Calculated properties

| Compound | Space group | Case | Functional | Remark | Result |
|---|---|---|---|---|---|
| interfacial Cl replacing Co in the CSL-matched interface of Ru(0001) with B20 CoSi(001) | - | one solute atom per 0.96 nm², matched at 5:15 surface cells, rotated by 11.6°, Ru strained by 2.5% and -1.4% | DFT-r2SCAN | this method missed its lab check; an idealized interface, with no sites tried inside the Ru; r2SCAN probably overstates its magnetism; may not be fully relaxed; the host has moments that may be an artifact; the interface was relaxed in a higher electronic state; the conductor would break within itself first | Rice-Wang change in the work of separation per solute atom (negative if embrittling) (solute on the CoSi fracture surface) -4.79 eV; change in the work of separation per area (solute on the CoSi fracture surface) -0.80 J/m² |
| hcp Ru (10-11)[1-210] symmetric tilt grain boundary containing Re | - | one solute atom per 0.66 nm² | RPBE | the same calculation in r2SCAN missed its lab check | segregation energy from a substitutional site in bulk Ru (negative if bound) (most stable site) -0.06 eV |
| As2Se3 in non-crystalline form | - | one triplet O2 molecule | rev-vdW-DF2 on r2SCAN+rVV10 geometries | not checked against measurements; a learned potential made the glass; the search can miss sites where the gas takes an electron or reacts; in some cells a lower path may be missing, or the top is approximate, as no saddle converged, or what the saddle joins is unconfirmed, or the barrier is only a lower bound for its path, or one of the path's saddles is unconfirmed, so the barrier may be too low | barrier to permeation (highest point of the easiest path through the glass, relative to the free gas, median over 5 cells) 0.50 eV; barrier to diffusion (highest point of the easiest path through the glass, relative to the lowest site, median over 5 cells) 0.67 eV |
| F elimination from adsorbed IrF6 to adsorbed IrF5 on Si-terminated IrSi(011) (lattice axes b < a < c) carrying 7.6 I/nm² | - | 1.57 nm² cell | optB88-vdW//rev-vdW-DF2 | the same calculation in rev-vdW-DF2 missed its lab check on clean surfaces' barriers; the layer rearranges into a higher form than its reference, and a lower one may exist | activation barrier from the adsorbed reactant 0.21 eV |
| SiO2(101) (α-cristobalite, 4.9 single silanols/nm²) | - | band of the bend of CH bonded to two C and Hf (mixed with the C-C stretch of CH bonded to two C and Hf; the 4th highest in wavenumber of 6 such; 2 modes per cell) at the reacting site before the step O-Hf(C5H5)(NMe2)(OH)* + H2O → O-Hf(C5H5)(OH)2* + HNMe2 (earlier: HfCp(NMe2)3 binds at O-H and loses NMe2 as HNMe2, then H2O replaces the grafted group's NMe2 with OH, releasing HNMe2), 1.6 nm² cell | DFT-PBEsol | not checked against measurements | infrared intensity (per cell, field normal to the surface) 8.7 km/mol |
| ordered Hf0.5Zr0.5O2 | Pc | complex of substitutional scandium on the hafnium site and an interstitial hydrogen atom, net spin 0 μB at charge 0 and 1 μB at charge -1 | HISS | one charge is never the lowest (negative U); the host also self-traps holes; such values missed their lab check | vertical emission energy if radiative (hole capture at charge -1) 5.01 eV |
| elementary step AlI3* → AlI2* + I* on NiAl(110) (Al/Ni termination) precovered with 3.0 ethylcyclopentadienyl (EtCp) per nm² | - | 1.64 nm² cell | harmonic transition-state theory on r2SCAN+rVV10//rev-vdW-DF2 | the same calculation in rev-vdW-DF2 missed its lab check on clean surfaces' barriers; the saddle has no imaginary mode on a rigid slab; any barrier to entering the layer is left out; may be too fast, as any rise to the separated fragments isn't counted | log10 of the reaction probability per collision from the gas (300 °C, if the layer doesn't block it) -0.7 |
| OH adsorbate on Rh(211) precovered with acetylacetonate (acac) at an areal density of 1.7 nm⁻² | - | 1.78 nm² cell, acac: acetylacetonate | optB88-vdW//rev-vdW-DF2 | the same calculation in rev-vdW-DF2 missed its lab check on clean surfaces | formation energy (against H2O(g) and H2(g)) -0.60 eV |
| amorphous In-Ga-O with In:Ga = 1:1 | - | Ga atom (neighbours O at 1.83, 1.83 and 1.86 Å; H at 1.56 Å; nearest metal Ga at 3.13 Å; 1.56 Å from the defect) at an O vacancy holding one H (charge +1; as H on metal; the missing O was bonded to 2 In and 2 Ga; nearest metals Ga at 1.6 Å, In at 2.2 Å, In at 2.3 Å, Ga at 2.6 Å and Ga at 3.6 Å) | HSE06 ΔSCF on r2SCAN geometries | not checked against measurements; a learned potential made the glass; without the cell's charged background, about 0.2 eV higher per unit of positive charge | core-level Ga 2p binding-energy shift (relative to its element's mean in the defect-free film) 0.04 eV |
| reaction TiCpCl3* → Ti(cyclo[CCHCHCHCH])Cl3* + H* on Al-terminated Al3Ti(110) precovered with 8.6 Cl per nm² | - | 1.4 nm² cell | RPBE//rev-vdW-DF2 | the surface itself rearranges; the layer rearranges into a higher form than its reference, and a lower one may exist; may include a further rebuilding of the surface; the layer is metastable | energy of the transition state relative to the gas-phase reactant 3.74 eV |
| beta-Ga2O3 | C2/m | complex of substitutional aluminum on the gallium site and substitutional magnesium on the gallium site, charge +1, spin 1, on the Ga site with 6 O at a mean 2.00 Å and the Ga site with 6 O at a mean 2.00 Å, about C1 symmetry, nucleus: Ga with 4 O at 1.80 to 1.93 Å, 3.63 Å from the atom with the most spin | DFT-HSE06 | the isotropic part lacks core polarization | principal ⁶⁹Ga hyperfine value (smallest in size) -35.6 MHz; principal ⁶⁹Ga hyperfine value (middle in size) -37.7 MHz; principal ⁶⁹Ga hyperfine value (largest in size) -39.6 MHz |
| IrAl | Pm-3m | Fe migration by the vacancy mechanism, on Al's site, paired with a vacancy of Al | optB86b-vdW on r2SCAN geometries | the same calculation in r2SCAN missed its lab check | activation energy of diffusion at a fixed vacancy concentration 2.71 eV |
| SiH2Cl adsorbed at 4.8 CH3 nm⁻² precoverage on the Si-terminated tetragonal WSi2(112) surface | - | 1.24 nm² cell | r2SCAN+rVV10//rev-vdW-DF2 | the same calculation in rev-vdW-DF2 missed its lab check on clean surfaces; the surface itself rearranges; the layer rearranges into a higher form than its reference, and a lower one may exist | formation energy (against SiH4(g), HCl(g) and H2(g)) -0.94 eV; change in adsorption energy from the clean surface (positive if weaker) 0.87 eV |
| Ni(CH2CHCH2)Cp adsorbed on Al-terminated Ni2Al3(10-11) | - | - | rev-vdW-DF2 | - | shortest bond from adsorbate C to surface Al 2.05 Å; longest Ni-C bond length within the adsorbate 2.17 Å; longest C-C bond length within the adsorbate 1.49 Å; Ni-H bond length within the adsorbate 1.76 Å; C-H bond length within the adsorbate 1.16 Å |
| amorphous In-Zn-O with In:Zn = 1:1 | - | H atom (neighbours In at 1.88 Å (which has 4 O), Zn at 1.99 Å (5 O), In at 2.16 Å (5 O); nearest O at 2.54 and 2.54 Å) at interstitial H (charge -1; as H on metal; nearest metals In at 1.9 Å, Zn at 2.0 Å, In at 2.2 Å, In at 3.0 Å and In at 3.4 Å) | DFT-r2SCAN | such values missed their lab check, which had only other elements; a learned potential made the glass; usually not the lowest form at this charge; includes a lasting rearrangement of the glass | quadrupole coupling C_Q of ²H 0.032 MHz; field-gradient asymmetry η 0.46 |
| fluorinated α-Al2O3(0001) with 10.2 F/nm² | - | ligand transfer F* + AlCl(CH3)2 → CH3* + AlFCl(CH3), which hands CH3 to a top Al atom (originally bonded to 2 O and 2 F; already with 1 CH3 in place of as many F), 1.37 nm² cell | RPBE//r2SCAN+rVV10 | r2SCAN+rVV10 missed its lab check on barriers; a higher saddle may lie on the way; a lower path may exist; the saddle may be that of another motion; the starting surface has a lower form | activation barrier (from the adsorbed state) 2.12 eV; transition-state energy (relative to the separated reactants) 1.47 eV; reverse barrier (from the adsorbed products) 0.44 eV |